## InGaSb2 in Cm, Cm order with 54% unlike pairs
r2SCAN+D3(BJ) results
remark: doubtful: it includes the strain energy of another functional's geometry
energy relative to the P3m1 order: -4.512 meV/atom

## ZrTiTaN3 in P-3m1, P-3m1 order with 0% unlike pairs
PET-MAD-S 1.6 (machine-learned potential) results
energy relative to the P3m1 order: 10.48 meV/atom